First-principles data

1. NiSi2 (Fm-3m, no. 225), O_i diffusion: r2SCAN+rVV10 + harmonic transition-state theory on rescaled r2SCAN geometries and vibrations (remark: not checked against measurements) log₁₀[D(100 °C)/(m² s⁻¹)] -18.9, log₁₀[D(400 °C)/(m² s⁻¹)] -13.4, log₁₀[D(800 °C)/(m² s⁻¹)] -10.9, activation energy for diffusion from the Arrhenius slope at 400 °C 0.92 eV, base-10 logarithm of the Arrhenius prefactor for diffusion in m²/s at 400 °C -6.6
2. amorphous GaZnO_x (Ga/Zn = 5/1), Ga atom (bonded to 4 O; 2.40 Å from the defect) at an O vacancy holding two H (charge +2; as one H on metal and a hydroxyl; the missing O was bonded to 3 Ga; nearest metals Ga at 1.8 Å, Ga at 2.0 Å, Ga at 2.2 Å, Ga at 3.1 Å and Zn at 3.6 Å): r2SCAN (remark: not checked against measurements; a learned potential made the glass; without the cell's charged background, about 0.2 eV higher per unit of positive charge; with the core hole its sign may differ) initial-state Ga 1s core-level binding energy shift relative to the Ga average in the defect-free film 0.08 eV, initial-state Ga 1s core-level shift (CLS) from the same atom's binding energy in the pristine structure 0.40 eV
3. OH-terminated m-ZrO2(-111) (4.5 bridging OH nm⁻²), surface Zr atom (bonded to 6 O, and to F of the adsorbate; 1.6 Å below the adsorbate-free surface's top heavy atom; one of 2 alike) beside intact adsorbed HfF4, adsorption density 0.75 nm⁻²: PBEsol ΔSCF on r2SCAN+rVV10 geometries (remark: its lab check passed, but had no case like this; its calibration, in a metal, may not carry over; a bond of the surface opens; less sure for a transition metal in a compound) BE(Zr 3d5/2) relative to E_vac of the surface prior to adsorption (single-line experimental calibration) 185.88 eV
4. GaAlAs2 (P-4m2) with Be on 3.12% of the Al sites (3.4×10²⁰ cm⁻³), ordered alloy, periodic array of neutral dopants, at the undoped r2SCAN lattice, no spin-orbit coupling: LAK on r2SCAN geometries (remark: the same calculation in HSE06 missed its lab check) calculated Δ(EC − EV) on doping for the host-like band edges -0.027 eV
5. isolated Zr adatom on the bare MgO(100) surface: rev-vdW-DF2 (remark: the same calculation in r2SCAN+rVV10 missed its lab check on barriers; functionals disagree on its spin) adatom migration barrier for hopping in the most favourable direction 0.657 eV
6. B diffusion along the Σ5 (310)[001] symmetric tilt grain boundary in fcc Ir: r2SCAN (remark: this method missed its lab check) Ea along [001], with any defect formation energy included 1.07 eV, Ea along [1-30], with any defect formation energy included 1.02 eV, activation energy in the easiest direction minus the bulk value -1.38 eV, segregation-corrected activation energy difference, Qgb + E_seg − Q_bulk (easiest direction) -3.15 eV
7. CO adsorbed on β-Si3N4(10-10) with 4.5 NH2 and 4.5 NH per nm², coverage 0.76 per nm², intact: r2SCAN+rVV10 energy cost of deforming the surface to its adsorbed geometry 0.01 eV, distortion energy of the adsorbate, E_dist,ads 0.00 eV, interaction energy of the deformed adsorbate and surface -0.21 eV, ΔEc,nl on adsorption (nonlocal dispersion term) -0.12 eV, ΔZPE of adsorption 0.02 eV, highest adsorbate harmonic frequency 2178 cm-1
8. fluorinated monoclinic ZrO2(-111), with 18.0 F per nm², reaction Zr(OH)3* + F* + H2O(g) → Zr(OH)4* + HF(g) at a top Zr atom (originally bonded to 6 F; already out on the surface, 6.4 Å from its lattice site), in a rebuilt form of the surface, 1.33 nm² cell: ωB97M-V//r2SCAN+rVV10 (remark: not checked against measurements; a state may be metastable; includes a rearrangement of the surface; the surface has many rebuilt forms, and lower ones may exist; the surface is metastable, as it has a lower form) reaction energy of the ligand's uptake 0.24 eV
9. bilayer of PtSSe (Se-Pt-S from the bottom) on GaS in AbbA AbC stacking, anion positions in capital letters, lowest plane first, strained to remove the lattice mismatch: rev-vdW-DF2 (remark: not checked against measurements) electrostatic potential offset between vacuum plateaus (top minus bottom) -777.0 mV
10. O_i near the amorphous SiO2/amorphous InGaZnO4 interface, model 2, d = 0.4 Å from interface 2 into a-SiO2, bonding: 2 O (q = +2), 1 Si + 2 Zn (q = -2): HISS (remark: one site in one model; includes a wider rearrangement of the stack; the same calculation in HSE06 missed its lab check) effective correlation energy U for defect charge q = 0 0.21 eV
11. bare β-Ga2O3(010), ordered monolayer of the carboxylic acid C7H6O2 (R-COOH → RCOO* + H*, R = phenyl, H* on a surface anion), 4.37 molecules per nm², 3 per cell: rev-vdW-DF2 average number of bonds to the surface 1.67 per molecule, mean bond length between adsorbate O and surface Ga 2.01 angstrom
12. wurtzite GaN (P6_3mc, no. 186), zinc–oxygen defect pair (Zn_Ga–O_N), most stable configuration of each charge state: r2SCAN (remark: not checked against measurements) relaxation volume of the defect with charge 0 1.5 Å^3, biaxial strain coefficient of the formation energy, (001) plane, tensile strain positive, charge state q = 0 -31 meV/%, lowest slope of formation energy vs. tensile strain among defect orientations, uniaxial stress along [100], charge 0 -12 meV/%, maximum ∂E_form/∂ε over orientations, uniaxial tension along [100] with lateral relaxation, charge state 0 -9 meV/%
13. product complex of the gas-phase ligand exchange Rh(C2H4)2(acac) + SiH3N(CH3)2 → Rh(N(CH3)2)(C2H4)2 + SiH3OC(CH3)(CHC(CH3)(O)), singlet; acac: acetylacetonate: r2SCAN-D4//ωB97X-D3(BJ) (remark: not checked against measurements) H(298 K) − ΣH(free reactants, 298 K) -11.5 kJ mol⁻¹
14. Al(Me-amd)(C2H5)2 adsorbed on Al-terminated NiAl(100), Me-amd: N,N'-dimethylacetamidinate: r2SCAN+rVV10//rev-vdW-DF2 (remark: the same calculation in rev-vdW-DF2 missed its lab check; a bond is so stretched that an adsorbate may be little more than its pieces) Ead (negative = bound) -3.54 eV, formation energy ΔEf with respect to solid aluminum and gaseous CH4, NH3 and H2 3.47 eV
15. zb-ZnS(110) with one H2S per outermost Zn, 1/3 dissociated into SH + H, Si atom (in Cl5Si2; bonded to 3 Cl and Si) of the adsorbed product of the step S-H* + Si2Cl6 → S-Si(SiCl3)Cl2* + HCl (SiCl3 = trichlorosilyl), adsorption density 0.82 nm⁻²: HSE06 ΔSCF on r2SCAN+rVV10 geometries (remark: not checked against measurements; the surface is metastable, as it has a lower form; the product may have lower forms) chemical shift ΔEb of the silicon 2p3/2 binding energy relative to silicon bonded to 3 chlorine atoms and to silicon in Si2Cl6 vapour -1.44 eV
16. 4H-SiC (P63mc), N on C's site next to a vacancy of C, on the hexagonal site of C and the quasi-cubic site of C, net spin 0 μB at charge +1 and 1 μB at charge 0, in a metastable form at charge 0: DD-r2SCAN mass-weighted displacement ΔQ between charge states +1 and 0 2.48 amu^½ Å, ΔR_max between charge states +1 and 0 0.31 angstrom
17. MoSi2 (I4/mmm, no. 139), beryllium substituting for silicon (Be_Si), chemical-potential range limited by precipitation of the pure elements or by vacancies forming spontaneously, without other compounds as competing phases: r2SCAN (remark: not checked against measurements; may not be converged with the cell's size) solution energy of Be under Mo-rich conditions, relative to bulk Be -0.24 eV, solution energy of Be under Si-rich conditions, relative to bulk Be 0.47 eV
18. β-PbF2(111) surface, reaction Pb(NH3)* + 2 F* → Pb vacancy + PbF2(NH3)(g) at a top Pb atom (originally bonded to 7 F), surface unit cell of 1.35 nm²: RPBE//r2SCAN+rVV10 (remark: not checked against measurements; the vacancy's form may be peculiar to r2SCAN+rVV10) energy cost of releasing the etch product from the surface into the gas phase 2.65 eV
19. the reaction Ru(EtCp)(dmpd)* → Ru(CH3C(CH)CHC(CH2)CH3)(EtCp)* + H* on Ru(10-15) precovered with 1.2 dmpd per nm², 1.69 nm² cell, dmpd: 2,4-dimethylpentadienyl: rev-vdW-DF2 (remark: this method missed its lab check on clean surfaces' barriers) forward activation barrier from the adsorbed reactant 0.21 eV, transition-state energy relative to the gas-phase reactant -1.95 eV, ETS(covered) − ETS(clean), both relative to the gas phase 1.85 eV
20. clean AlN(10-10) surface, etch step *Al + *NH2 + HF(g) → *Al-F + NH3(g) (HF turning NH2 into NH3; once the site has reacted with 2 HF), 0.93 nm² supercell: r2SCAN+rVV10 highest occupied level of the slab relative to the vacuum level before reaction -6.66 eV, lowest unoccupied orbital energy of the initial slab on the absolute vacuum scale -3.46 eV, vacuum-referenced energy of the slab's highest occupied state after reaction and desorption of any volatile product -7.04 eV, lowest unoccupied energy level of the slab relative to vacuum after the reaction step and removal of any gaseous product -3.83 eV
21. zinc-blende GaP (F-43m, no. 216), vacancy–nitrogen defect pair (V_Ga–N_P), charge -2, spin 1/2, about C1 symmetry, nucleus: Ga with 4 P at 2.37 to 2.41 Å, 5.58 Å from the atom with the most spin: r2SCAN on HSE06 geometries spin density integrated over the atom's Voronoi cell 0.026 electrons
22. amorphous Si52N56H16 (a model of Si-rich SiN:H at 13 at.% H concentration), reaction Si-H + H2 → Si-H + H2 of one molecule with one Si-H bond, for one typical 1.46 Å Si–H bond, with the attacked Si bonded to 1 H, 2 N and 1 Si, and the leaving H to 1 Si: r2SCAN+rVV10 (remark: barely checked against measurements; the glass is a bond-switching model; other bonds change too; probably about 0.2 eV too low, to judge by coupled cluster on molecules) E(TS) − E(free molecule) − E(empty glass) 2.66 eV, activation energy Ea from the lowest-energy pre-reaction state at the bond 2.61 eV
23. cubic BAs (F-43m, no. 216), hafnium interstitial (Hf_i), at the lowest point of the migration energy curve: HSE06 (remark: not checked against measurements) minimum principal component of the elastic dipole tensor, charge state +2, Fermi level at the valence band maximum (positive for expansion) 21.8 eV, middle of the three eigenvalues of the elastic dipole P, charge state q = +2, Fermi level pinned at the VBM, P > 0 for expansion 26.6 eV, maximum principal elastic dipole, charge +2, EF − E_VBM = 0 (positive for expansion) 26.6 eV
24. a-Al2O3/a-InGa3Zn2O8 stack, Zn atom (bonded to 5 O at 2.00 to 2.27 Å; bonded to the added O; 5.8 Å into the amorphous InGa3Zn2O8 from the interface) at interstitial O (charge 0; 6.4 Å into the amorphous InGa3Zn2O8 from the interface) in a stack: PBEsol ΔSCF on HSE06 geometries (remark: atoms' shifts narrowly missed their lab check; one small model of the interface; includes a wider rearrangement of the stack; atoms move off their sites) Zn 2p core-level shift relative to the same atom in the defect-free structure -0.10 eV, Zn 2p initial-state shift referenced to the same atom without the defect -0.07 eV, ΔEB^final(Zn 2p), screening term only, vs. the same atom without the defect -0.03 eV
25. clean Co(0001), Cl atom (in Cl4W; bonded to W) of the adsorbed product of the step WCl5 → WCl4* + Cl*, adsorption density 1.19 nm⁻²: r2SCAN on r2SCAN+rVV10 geometries (remark: the program warned about the relaxation's electronic state; the product may have lower forms) Q_Bader of Cl (ground state) -0.52 e, atoms-in-molecules (AIM) charge on Cl with the core vacancy present and its charge counted 0.02 e, Bader electrons gained by the adsorbate upon core-hole creation (overestimates the charge transfer) 0.79
26. surface-hydroxylated anatase TiO2(001) (4.7 OH_t/nm²), surface Ti atom (bonded to 6 O; 1.4 Å below the adsorbate-free surface's top heavy atom) beside intact adsorbed Si(nPr)(OMe)3, adsorption density 0.78 nm⁻²: r2SCAN on r2SCAN+rVV10 geometries (remark: the real surface's full reconstruction is left out) Q_Bader of Ti (ground state) 2.33 e, atoms-in-molecules (AIM) charge on Ti with the core vacancy present and its charge counted 2.13 e
27. AlCo (Pm-3m, no. 221), aluminum atoms randomly occupying cobalt lattice sites, 11.8 per 100 lattice sites, i.e. 24% of the Co sublattice, ferromagnetic initialization: PBEsol d_min(Co–Co) 2.75 angstrom, shortest Co–Al distance 2.34 angstrom, d_min(Al–Al) 2.48 angstrom
28. bilayer of GaSe-type Ga2SSe (S-Ga-Ga-Se from the bottom) on PtSe2 sliding from AbC AccA to AbC BaaB stacking, anion positions in capital letters, lowest plane first, strained to remove the lattice mismatch: LDA (remark: not checked against measurements) lattice constant a 3.648 angstrom, change in electrostatic potential difference across the slab (vacuum above minus vacuum below) -129.7 mV, 2D switchable OOP polarization (half the absolute change in dipole moment per area) 0.574 pC/m, ΔE_slide out of AbC BaaB stacking 22.76 meV per unit cell, sliding barrier per area (out of AbC BaaB stacking) 1.975 meV/Å², per-cell sliding energy barrier out of AbC AccA stacking 18.44 meV per unit cell
29. monolayer SnSiSe2 in the SnS structure, Si and Se on top, Sn and Se at the bottom, homogeneous polarization reversal with the lattice held fixed: LDA (remark: not checked against measurements) activation barrier for polarization switching 86.98 meV per 4-atom cell
30. Zn/W-codoped ZrO2 in the antipolar Pbca phase, 6.25 cation% Zn and 6.25 cation% W, zero stress, one Zr28Zn2W2O64 special quasirandom structure (SQS): r2SCAN+rVV10 (remark: not checked against measurements) minimum pseudocubic lattice parameter 5.010 angstrom, intermediate axis length of the pseudocubic unit cell 5.070 angstrom, largest of the three pseudocubic cell lengths 5.236 angstrom
31. low quartz (SiO2), sulfur–boron defect pair (S_O–B_Si), charge 0, spin 1/2, about C1 symmetry, nucleus: O with 2 Si at 1.61 to 1.62 Å, 2.93 Å from the atom with the most spin: DD-PBE0 on HSE06 geometries a_iso(¹⁷O) -9.12 MHz, anisotropic ¹⁷O hyperfine coupling constant b (A∥ = a + 2b) -4.06 MHz, e²qQ/h for ¹⁷O -5.13 MHz, spin density integrated over the atom's Voronoi cell 0.024 electrons
32. La-doped HfO2/SiO2 dielectric stack on the (001) surface of silicon, Si dangling bond (backed by two Si and one O) with P in place of the Si (charge 0; 0.3 Å into the Si from the Si/SiO2 interface at the channel's lower face; nearest its centre are P at 0.0 Å, O at 1.7 Å and Si at 2.3 Å) in a stack: PBEsol on HSE06 geometries (remark: atoms' shifts narrowly missed their lab check; one small model of the interface) defect-induced O 1s BE shift in the initial-state approximation (one atom, 1.7 Å from the defect center) 0.38 eV, average initial-state Si 2p BE shift due to the defect for 2 atoms 2.3 Å from its center 0.27 eV, defect-induced Si 2p BE shift in the initial-state approximation (one atom, 3.2 Å from the defect center) 0.11 eV, defect-induced Si 2p XPS binding energy shift in the initial-state approximation, averaged over the 2 atoms forming the lower-valued of 2 sets located 3.8 Å from the center of the defect -0.02 eV, defect-induced Si 2p XPS binding energy shift in the initial-state approximation for the one atom of the higher-valued of 2 types located 3.8 Å from the center of the defect 0.04 eV, average initial-state Si 2p BE shift due to the defect for 3 atoms 4.0 Å from its center 0.03 eV